Computed values

+2% strained Si surface made up of F-Si-Si-H dimers / GGA-PBE / strain and crowding energy E_strain+crowding: 0.12 eV per dimer / ionization energy: 5.40 eV
Sr(HSeO3)2 (P-1) / r²SCAN+rVV10 / volumetric mass density: 3.87 g/cm³ / energy relative to competing phases: -1 meV per atom / energy of cohesion: 4.12 eV per atom
Sn₈IF₃₁ (P4mm) / optB86b-vdW / net spin moment: 0.0 μ_B/atom
CdAlCl₄ (P1̄) / HSE06+D3 / computed minimum direct band gap: 4.11 eV / volumetric mass density: 2.91 g/cm³ / energy relative to competing phases: 27 meV per atom
KZrSe₂ (R3̄m), (101̄4) face / GGA-PBE / work function: 2.9 eV
GaAs, doped with 10^20.7 cm⁻³ Be, grown at 500 °C with anion share 0.5 and 10^−1 bar of hydrogen, annealed at 400 °C / VASP (PBEsol with hybrid band edges) / log10 p (cm^-3): 19.66 / base-10 logarithm of the compensating charge per cubic centimeter: 20.18 / supersaturation of the dopant: 0.232 eV
PbAlF₅ (P2/c) / r²SCAN / atomic volume: 13 Å^3/atom
vacancy (CN = 4 site) neighboring Ti (HfO₂ host, Δμ(O) = −1.8 eV) / VASP (PBEsol, Makov-Payne) / thermal trap depth of the first electron: 1.70 eV / photoionization energy of the first trapped electron: 2.70 eV / defect correlation energy U: 0.286 eV
matlockite-type barium fluoroiodide / r²SCAN+rVV10 / net spin moment: 0.0 μ_B/atom
LaRhSi (P4/nmm) / r²SCAN+rVV10 / formation energy: -1.0 eV per atom
Sr₂MnZrO₆ (Fm3̄m) / r²SCAN+U / atomic volume: 12 Å^3/atom
Na₃IrF₆ (P2₁/c) / HSE / computed band gap: 4.8 eV
Sc₂Pt₂Hg (P4mm) / r²SCAN+rVV10 / atomic volume: 18 Å^3/atom
NaAlGe₃O₈ (Cm) / r²SCAN / atomic volume: 10 Å^3/atom
Sc₂OsTl (Fm3̄m), (100) face / r²SCAN+rVV10 / work function: 3.6 eV
hafnium tin carbide MAX phase (P6₃/mmc) / r²SCAN / net spin moment: 0.0 μ_B/atom
Li₂BaLaGe₃ (Cmcm), (001) face / GGA-PBE / work function: 3.4 eV
W5SiB2 (I4/mcm) / r²SCAN / atomic volume: 13 Å^3/atom
potassium fluorohafnate (P3̄m1) / r²SCAN / net spin moment: 0.0 μ_B/atom
NaSr₄N₂I₃ (R3̄m), I-site Te / the study of a defect (r²SCAN+rVV10, against HSE06's band edges, with one trapped carrier's self-interaction removed) / formation energy of the defect with the Fermi level at mid-gap, under growth conditions that favour it: 0.96 eV / photon energy at the acceptor emission maximum: 1.99 eV / classical carrier capture barrier ΔEb: 2.83 eV
CsLi₃Pt₆ (P3̄1m) / GGA-PBE / atomic volume: 20 Å^3/atom
Na₄ZnBeO₄ (I222) / r²SCAN / formation energy: -1.8 eV per atom
TmAlO₃ (P6₃/mmc) / r²SCAN / volumetric mass density: 7.16 g/cm³
Cs₂Cd₂O₃ (C2/m) / r²SCAN+rVV10 / atomic volume: 22 Å^3/atom
PbTi₂SnO₆ (P4mm) / r²SCAN+rVV10 / net spin moment: 0.0 μ_B/atom
1T-lithium titanium disulfide (P3̄m1) / r²SCAN+rVV10 (remark: the magnetic order is undecided) / net spin moment: 0.2 μ_B/atom
+1.5% strained Rh₃Au/Ir(111) surface at 110 °C / RPBE adsorption energies and vibrations in a desorption rate by detailed balance / temperature of desorption: 445 K
KNaLi₄O₃ (I4mm) / r²SCAN / formation energy: -1.7 eV per atom
strontium imide (Pnma), (001) face / r²SCAN+rVV10 / ionization potential: 2.8 eV
SnSe doped with sodium (10^18.5 cm⁻³) and yttrium (10^17 cm⁻³) and annealed at 250 °C following growth at 300 °C in 10^−2 bar of hydrogen with anion share 1 / VASP (PBEsol with hybrid band edges) (remark: in holes, at the solubility limit) / doping limit in cm⁻³ (log10): 18.02
Rb₄ICl₃ (Im3̄m) / r²SCAN+rVV10 / self-trapping energy for holes: 0.81 eV / separation between the STH level and the top of the valence band: 2.44 eV
1075 °C-grown WSe₂ + 15% MoSe₂ alloy (anion share 0.5, Nb dopant at 10^20.67 atoms/cm³) / VASP (PBEsol with hybrid band edges) (remark: in holes, at the solubility limit) / doping limit in cm⁻³ (log10): 20.83